Computed values

(100) ScF3 at the fivefold site, ligand transfer F* + AlCl(CH3)2 → Cl* + AlF(CH3)2, which hands Cl to a top Sc atom (originally bonded to 5 F; already with 2 Cl in place of as many F), 1.62 nm² cell; r²SCAN+rVV10 (remark: not checked against measurements); adsorption energy before reaction (negative if bound): -2.40 eV
a-InGaZnO4 (cooling rate 3 K/ps), O atom (bonded to 1 In and 3 Zn; 3.94 Å from the defect) at interstitial H (charge -1; as H on metal; nearest metals Ga at 1.8 Å, In at 1.9 Å, Ga at 2.6 Å, In at 2.8 Å and Zn at 3.5 Å); LAK on r²SCAN geometries (remark: such values missed their lab check; a learned potential made the glass; usually not the lowest form at this charge; includes a lasting rearrangement of the glass; the sign means little, as η is near 1); quadrupole coupling C_Q of ¹⁷O: 2.36 MHz
gaseous Mn(CO)2(NCMe), name: (acetonitrile)dicarbonylmanganese; ωB97M-V//ωB97X-D3(BJ) (remark: not checked against measurements; spin-contaminated); adiabatic ionization energy (the cation is rearranged): 5.25 eV
wurtzite gallium mononitride (P6_3mc), nearest-neighbor F_N–S_N pair, net spin 1 μB at charge +2 and 0 μB at charge +1; DD-r²SCAN (remark: one charge is never the lowest (negative U); the pair isn't bound at some charges); mass-weighted displacement ΔQ between the charge states (+2/+1): 3.64 amu^½ Å; largest displacement of an atom between the charge states (+2/+1): 0.46 Å
single Mo adatom on S-covered Pt(111) (θ_S = 0.25 ML); r²SCAN+rVV10 (remark: this method missed its lab check on metal adatoms; the adatom is metastable, as it's lower once it enters or rearranges the surface; the program warned about an electronic state; the added element's arrangement is assumed); adsorption energy from the free atom (negative if bound): -4.135 eV
β-gallium sesquioxide, W_Ga center, charge +1, spin 1, on the Ga site with 6 O at a mean 2.00 Å, about C1 symmetry, nucleus: Ga with 4 O at 1.82 to 1.87 Å, 3.36 Å from the atom with the most spin; DD-PBE0 on HSE06 geometries; quadrupole coupling eQVzz/h of ⁶⁹Ga: 19.4 MHz; net spin on the atom (in its Voronoi cell): 0.006 electrons
HfO2 in the polar orthorhombic Pca2_1 structure with N substituted on 3.12% and H on 3.12% of the anion sites, stress-free, Hf32O60N2H2 cell, single domain, axis 1 the long one and 3 along the polarization as counted from fluorite; r2SCAN meta-GGA (remark: not checked against measurements); elastic constant C11: 390 GPa; elastic constant C22: 411 GPa; elastic constant C33: 416 GPa; elastic constant C23: 135 GPa; elastic constant C13: 114 GPa; elastic constant C12: 147 GPa
tetragonal HfSiO4 (hafnium(IV) silicate) (I4_1/amd), Sb_Hf center, net spin 1 μB at charge -4 and 0 μB at charge -5; HSE06 hybrid DFT (remark: one charge is never the lowest (negative U); it has rearranged away from the named sites; an unsure charge correction); mass-weighted displacement ΔQ between the charge states (-4/-5): 3.08 amu^½ Å; largest displacement of an atom between the charge states (-4/-5): 0.21 Å
bare Ir(111) surface, ordered monolayer of the phosphonic acid C11H25O3P (R-PO(OH)2 → RPO3H* + ½ H2, R = undecyl), 5.24 molecules per nm², 1 per cell; optB88-vdW on rev-vdW-DF2 geometries (remark: not checked against measurements; a thicker slab probably binds a little more strongly); reaction energy per molecule (from the uncoated surface and the gas, negative if favourable): -2.49 eV
amorphous Ga-Zn oxide (Ga:Zn = 2:1), O atom (bonded to 2 Ga at 1.79 Å), defect-free, quenched sample 7; LAK on r²SCAN geometries (remark: such values missed their lab check; a learned potential made the glass); quadrupole coupling C_Q of ¹⁷O: -4.76 MHz
Ru(0001), with a quarter layer of O in hcp hollows (2×2), band of the antisymmetric deformation of CH3 bonded to In (mixed with the antisymmetric deformation of CH3 bonded to Ru; 4 modes per cell) at the reacting site after the step InMe3 → InMe2* + Me*, 1.0 nm² cell; r²SCAN+rVV10 (remark: such values missed their lab check in r2SCAN+rVV10; the product may have lower forms); harmonic wavenumber (intensity-weighted mean): 1431 cm-1; harmonic wavenumber with D in place of H: 1037 cm-1
cubic Rh (elemental rhodium) (Fm-3m), decohesion at a (111) layer of yttrium atoms substituting for rhodium, 4.0 Y per nm² or 1 per 4 primitive cells of the plane, neutral cell, cut between atomic planes 2.19 Å apart; r2SCAN meta-GGA (remark: r2SCAN probably overstates the clean faces' magnetism); traction (at a rigid opening of 0.25 Å): 23.9 GPa; traction (at a rigid opening of 0.45 Å): 28.9 GPa; traction (at a rigid opening of 0.5 Å): 29.1 GPa; traction (at a rigid opening of 0.65 Å): 28.1 GPa; traction (at a rigid opening of 0.9 Å): 23.9 GPa; traction (at a rigid opening of 1.4 Å): 14.4 GPa